Simulation summary

the reaction Ru(MeCp)2* + O* → Ru(cyclo[C(CH2)CHCHCHCH])(MeCp)* + OH* on Ru(0001)
functional: optB88-vdW//rev-vdW-DF2
remark: the same calculation in rev-vdW-DF2 missed its lab check
activation barrier from reactants adsorbed at infinite separation: 1.55 eV

pair of neutral Cr and Ni atoms in vacuum, lowest-lying state found, classical elastic scattering, repulsive part of the interaction, vs. relative kinetic energy
functional: scalar-relativistic MP2
remark: not checked against measurements; less sure, as one determinant describes the pair poorly; far from CCSD(T), as second order isn't enough
transport cross section at 100 eV: 2.98 Å²
transport cross section at 300 eV: 1.88 Å²
transport cross section at 1000 eV: 1.03 Å²
transport cross section at 3000 eV: 0.542 Å²